DFT results

| crystal | symmetry | case | method | remark | substitution energy E_sub [eV] |
|---|---|---|---|---|---|
| cubic caesium silver bismuth bromide | - | Sb_Bi, 1 of 4 replaced | BLYP+D3 | doubtful: it includes the strain energy of another functional's geometry | 0.47 |
| xifengite (Fe₅Si₃) | - | Mo_Fe (15-fold site), 1 of 20 replaced | LDA | doubtful: it includes the strain energy of another functional's geometry | 1.03 |
| Ni-Sn compound Ni₅Sn₇ | I4mm, #107 | In_Sn (site 3 of 3), 1 of 21 replaced | GGA-PBEsol | - | -0.19 |
| As3 Ga2 In2 Sb1 | Fmm2, #42 | Sn_Sb, 1 of 4 replaced | GGA-PBEsol | - | 0.82 |
| A15 V₃Sb | Pm-3n, #223 | In_Sb, 1 of 8 replaced | PET-OMAD-S (machine-learned potential) | - | 1.48 |
| copper mercury fluoride CuHgF₅ | C2/m, #12 | Al_Hg, 1 of 4 replaced | GGA-PBEsol | - | -8.27 |
| La2RuNi3Si4 | P-4m2 | Fe substituting for Ru, 1 in 4 | MACE-MPA-0 (machine-learned potential) | - | 0.77 |
| LiNbO3-type ZnTiO3 | R3c | Re substituting for Ti, 1 in 8 | HSE | doubtful: it includes the strain energy of another functional's geometry | 5.80 |